Task: estimate the DD-RSH-CAM result for 6H-SiC [P63mc] (at 5 gigapascals).
Answer: theoretical band gap 3.14 eV
As measured, SiC (6H, P63mc) at ambient pressure has a band gap of 2.86 eV (300 K).

Q: What does DFT-PBEsol give for Si13C [I-4m2]?
A: The ΔE_f is 0.12 eV per atom.

Task: estimate the DFT-r2SCAN result for HfPd [P21/m].
Answer: average DOS within approximately ±0.2 eV of the Fermi level 0.571 states/eV per atom, ⟨v_F⟩ 3.366 10⁵ m/s, intraband plasma frequency ω_p (isotropic average) 3.602 eV and ρ_0λ averaged over transport directions 16.96 10⁻¹⁶ Ω m²

Q: What does DFT (LDA) give for ordered TiPdGe0.5Si0.5 [R3m]?
A: The effective mass of electrons is 1.14 m₀.

Task: estimate the DFT-PBEsol result for ordered Mg0.5Hg0.5S0.75Se0.25 [R3m] (-1% isotropic strain within the (11-20) plane) (remark: without LO-TO splitting).
Answer: highest phonon wavenumber at q = 0 (without LO–TO splitting) 356 cm-1

Q: What does DFT-PBEsol give for SrRh2GeP [I4mm]?
A: The product of resistivity and electron mean free path in the ab plane is 18.66 10⁻¹⁶ Ω m², the product of resistivity and electron mean free path along the c direction is 14.40 10⁻¹⁶ Ω m², the VRH Poisson's ratio is 0.236, the polycrystalline longitudinal sound velocity is 4.705 km/s, the polycrystalline transverse sound velocity is 2.765 km/s and the elastic-constant Debye temperature T_D is 350.8 K.

Q: What does DFT-PBEsol give for ZrTiAs [I4/mmm] (at 15 GPa)?
A: The lowest zone-center optical phonon frequency (negative if imaginary) is 131.2 cm-1.

Q: What does DFT-r2SCAN give for In2Au2Sn [P-3m1]?
A: The ΔE_f is -0.16 eV per atom.

Task: estimate the DFT-r2SCAN result for La2YInN [P4/mmm] (remark: doubtful: the cell and its end members may not have kept one structure).
Answer: ΔE_mix vs. Pm-3m La3InN and Pm-3m Y3InN 37.04 meV/atom

Task: estimate the BLYP result for TaMnIrAl [F-43m].
Answer: lowest zone-center optical phonon frequency (negative if imaginary) 150.0 cm-1

Q: What does PBEsol+D3(BJ) give for Sr2IrH5 [I4mm] (+1.2% strain applied along the [001] axis)?
A: The lowest zone-center optical phonon frequency (negative if imaginary) is 120.2 cm-1.

Q: What does DFT-PBEsol give for Li2CrOBr5 [Cm]?
A: The elastic-constant Debye temperature T_D is 138.4 K.

Task: estimate the DFT (LDA) result for ordered Sn0.125Ge0.25Si0.625 [Pmm2] (-3.6% isotropic strain within the (100) plane) (remark: without LO-TO splitting).
Answer: highest phonon wavenumber at q = 0 (without LO–TO splitting) 500 cm-1

Q: What does DFT-r2SCAN give for Zr2TiVAs2 [Immm]?
A: The theoretical band gap is 0.00 eV.

Q: What does DFT-r2SCAN give for NbMo4Si [Amm2]?
A: The mean interatomic distance between molybdenum and its 14 nearest neighbouring atoms is 2.898 angstrom.

Q: What does HSEsol give for MnCuGa [P63/mmc] (+2.4% biaxial (11-20) strain at constant perpendicular cell length)?
A: The theoretical band gap is 0.00 eV.

Q: What does DFT-HSE06 give for AuNiP [P4/nmm]?
A: The average DOS within approximately ±0.2 eV of the Fermi level is 0.577 states/eV per atom.

Q: What does SCAN+rVV10 give for β-V2O5 (-2.4% isotropic strain within the (001) plane) (remark: doubtful: the cell isn't fully relaxed)?
A: The strain energy per atom is 11.91 meV/atom and the half-trace of the in-plane stress tensor (compression negative) is -7.565 GPa.

Q: What does rVV10 give for Ca2Al2Se5 [P-3m1] (+1.5% isotropic strain within the (0001) plane)?
A: The average volume per atom is 27.0 Å³/atom.

Q: What does SevenNet-0 (machine-learned potential) give for Ta2AsPO10 [P-4m2] (remark: doubtful: the cell and its end members may not have kept one structure)?
A: The ΔE_mix vs. P4/nmm TaPO5 and P4/nmm TaAsO5 is 14.51 meV/atom.

Q: What does DFT-PBEsol give for ordered ScTe0.5Se0.5 [P-6m2] (+3% strain applied along the [0001] axis)?
A: The average volume per atom is 22.2 Å³/atom.

Task: estimate the DFT-PBEsol result for NbAl5 [Amm2] (remark: without LO-TO splitting).
Answer: highest phonon wavenumber at q = 0 (without LO–TO splitting) 319 cm-1

Task: estimate the DFT-r2SCAN result for HfNi2Si2 [I4/mmm].
Answer: ΔE_f -0.78 eV per atom

Q: What does DFT-PBEsol give for TiRu2RhAl2 [P4mm]?
A: The average volume per atom is 13.5 Å³/atom.

Task: estimate the vdW-DF-C09 result for ScPt3Al2 [P4/mmm] (at the lattice parameters of ScIr3Al2).
Answer: theoretical band gap 0.00 eV

Task: estimate the DFT-PBEsol result for Cs2RbTlF4 [P2/m].
Answer: lowest zone-center optical phonon frequency (negative if imaginary) -30.95 cm-1, mean high-frequency relative permittivity 2.716 and n_avg (long-wavelength limit, mean over directions) 1.648

Task: estimate the DFT-PBEsol result for ScY2N3 [Immm].
Answer: shear modulus (VRH average) 134.4 GPa, Young's modulus E in the Hill approximation 323.2 GPa, VRH Poisson's ratio 0.202, polycrystalline longitudinal sound velocity 8.080 km/s, polycrystalline transverse sound velocity 4.938 km/s and elastic-constant Debye temperature T_D 685.3 K

Task: estimate the DFT (LDA) result for AgAl7 [Cmmm] (at the lattice parameters of CuAl7).
Answer: average DOS within approximately ±0.2 eV of the Fermi level 0.328 states/eV per atom

Q: What does DFT-HSE06 give for Ca3MgO [Pm-3m]?
A: The average DOS within approximately ±0.2 eV of the Fermi level is 0.364 states/eV per atom.

Q: What does DFT-HSE06 give for ordered In0.6Ga0.2Al0.2Sb [R3m] (sheared by +3% between the [0001] and [1-100] axes)?
A: The theoretical E_g^dir is 0.304 eV, the strain energy per atom is 2.163 meV/atom and the shear stress component is 0.706 GPa.

Task: estimate the DFT-PBEsol result for BaMgLi2V2O8 [P-3].
Answer: lowest zone-center optical phonon frequency (negative if imaginary) 94.60 cm-1, mean high-frequency relative permittivity 3.715, n_avg (long-wavelength limit, mean over directions) 1.927 and refractive index difference n_e − n_o -0.058

Q: What does PET-OMAD-S (machine-learned potential) give for GaAlN2 [P3m1] (at 12 GPa)?
A: The average volume per atom is 10.3 Å³/atom.